Computed values

formula & space group & system & theory & remark & result \\
\hline
non-crystalline In–Ga–Zn oxide with [In]:[Ga]:[Zn] = 1:3:6 & - & hydroxyl's H at interstitial H (charge +1) & LAK on r2SCAN geometries & such values missed their lab check, which had only other elements; a learned potential made the glass; some sites aren't minima in HSE06; some sites include a lasting rearrangement of the glass & mean abs(C_Q) for ²H over the 3 sites whose O is coordinated to 1 In + 1 Zn 0.259 MHz; mean abs(C_Q) for ²H over the 6 sites whose O is coordinated to 1 In + 2 Zn 0.216 MHz; ²H NQCC magnitude abs(C_Q), averaged over the 8 sites where its O is bonded to 3 Zn 0.213 MHz \\
gaseous WF5(NHtBu) & - & name: (tert-butylamido)pentafluorotungsten & G0W0@ωB97X-D3(BJ)//ωB97X-D3(BJ) & not checked against measurements & binding energy of occupied level 13, counted from the highest, with levels of like energy grouped 15.9 eV; binding energy of occupied level 14, counted from the highest, with levels of like energy grouped 16.0 eV; binding energy of occupied level 15, counted from the highest, with levels of like energy grouped 16.2 eV; binding energy of occupied level 16, counted from the highest, with levels of like energy grouped 16.3 eV; binding energy of occupied level 17, counted from the highest, with levels of like energy grouped 17.0 eV; binding energy of occupied level 18, counted from the highest, with levels of like energy grouped 17.5 eV \\
zinc blende GaAs & F-43m & N in an interstitial position (Nᵢ), spin state with total moment 0 μB for defect charge +1 and 1 μB for defect charge 0, metastable form of the defect at charge +1 & HISS & such barriers missed their lab check, and real ones can be far lower & height of the crossing point above the initial-state minimum in the configuration coordinate diagram, hole capture at q = 0 0.02 eV; Marcus barrier for hole capture in charge state 0 0.02 eV \\
RuO₄ on Ge(100)-(2×1) bearing an OH–H pair on every dimer in the same-side (non-alternating) arrangement along the row & - & coverage 0.78 per nm², reacted: RuO4H (with H from the surface, on Ge) & rev-vdW-DF2//r2SCAN+rVV10 & not checked against measurements; other products may be lower & reactive chemisorption energy, gas-phase reference (negative = exothermic) -2.99 eV \\
4H-SiC & P6₃mc & Ge–Ti defect pair (Ge_Si–Ti_Si), at the h site of Si and the k site of Si, spin moment 0 μB in charge state 0 and 1 μB in charge state -1 & DD-r2SCAN & the pair isn't bound at some charges; such values missed their lab check & relaxation energy in charge state 0, from the equilibrium geometry of charge state -1 0.41 eV; mean number of phonons emitted (Huang–Rhys factor) on relaxing in charge state 0 from the charge -1 geometry 6.1; ħω_eff, charge state q = 0, along the 0/-1 configuration coordinate 59 meV; relaxation energy in charge state -1, from the equilibrium geometry of charge state 0 0.38 eV; mean number of phonons emitted (Huang–Rhys factor) on relaxing in charge state -1 from the charge 0 geometry 6.0; ħω_eff, charge state q = -1, along the 0/-1 configuration coordinate 56 meV \\
LiF(100) facet & - & reaction Li* + F* + CF3COOH(g) → Li vacancy + Li(CF3COO)(g) + HF(g) at a top Li atom (originally bonded to 5 F), in-plane supercell area: 1.18 nm2 & RPBE//r2SCAN+rVV10 & r2SCAN+rVV10 missed its lab check on which materials etch & net reaction energy per atom removed 2.69 eV \\
monoclinic ZrO₂ & - & Cl–Ta defect pair (Cl_O–Ta_Zr), charge -1, spin 1/2, on the O site with 3 Zr at a mean 2.09 Å, about C1 symmetry, nucleus: Zr with 7 O at 2.07 to 2.30 Å, 3.39 Å from the atom with the most spin & HSE06 hybrid DFT & hardly checked against measurements for such a metal; this charge is never the stable one; the isotropic part is numerically unsure by about 3 MHz; the isotropic part lacks core polarization & smallest-magnitude principal value of the ⁹¹Zr hyperfine tensor -5.72 MHz; ⁹¹Zr principal hyperfine coupling constant of intermediate magnitude -7.20 MHz; zirconium-91 principal hyperfine coupling (largest in magnitude) -7.75 MHz \\
the reaction AlH(CH3)2* → Al(CH3)2* + H* on Al/Ni-terminated NiAl(110) precovered with 2.4 acac per nm² & - & 1.64 nm² cell, acac: acetylacetonate & RPBE//rev-vdW-DF2 & this method puts whole depositions too far uphill; an adsorbed state may be short-lived; the layer rearranges into a lower form than its reference & reaction energy with each species adsorbed separately -0.48 eV \\
AsH₃ on a fluorinated bixbyite In₂O₃(111) slab with 3.4 F in bridging sites per nm² & - & 0.56 intact molecules per nm² & HSE06-D3//r2SCAN+rVV10 & not checked against measurements & adsorption energy E_ads (negative = exothermic) -0.83 eV \\
clean Co(0001) surface & - & C atom (bonded to H and 2 N; C-N 1.32 to 1.34 Å) of intact adsorbed 1,2,4-triazole, 1.19 nm⁻² coverage & r2SCAN ΔSCF on r2SCAN+rVV10 geometries & not checked against measurements & initial-state part of the C 1s shift (relative to C bonded to H and 2 N in gaseous triazole, 1.32 and 1.34 Å from its heavy neighbours, after adding the adsorbate-free surface's work function) 1.46 eV \\
β-Ga₂O₃ & C2/m & Mo-on-Ga substitution (Mo_Ga), Ga site, CN = 6 (O), d_avg = 2.00 Å, M = 2 μB (q = +1), 3 μB (q = 0) & r2SCAN + one-dimensional multiphonon theory with HSE06 coupling & other routes probably dominate; such values missed their lab check badly, and real capture can be far faster & electron-capture cross section of the +1 charge state at 300 K, direct multiphonon process 3.8e-15 cm² \\
one added water molecule (whole or as two hydroxyls) in amorphous InGaZnO4 of low density (5.53 g/cm³) & - & mean over sites beside voids & HISS & a learned potential made the glass; not checked against measurements, and a related check on crystals missed & energy change on splitting the molecule into two hydroxyl groups -0.52 eV \\